Simulation summary

1. Si$_{3}$N$_{4}$(0001) (β phase, NH$_{2}$: 6.0 nm⁻², NH: 6.0 nm⁻²), surface N atom (bonded to 2 Si, and to Al of the adsorbate; 1.4 Å below the adsorbate-free surface's top heavy atom) beside the adsorbed product of the step N-AlEt2* + NH3 → N-AlEt(NH2)* + C2H6 (earlier: AlEt3 monomer binds at N-H and loses Et as C2H6), adsorbed at a surface density of 0.67 × 10¹⁴ per cm²: r2SCAN+rVV10 (remark: the product may have lower forms) r(N-Si) 1.70 Å, distance from surface N to the bonded Al atom of the adsorbate 1.88 Å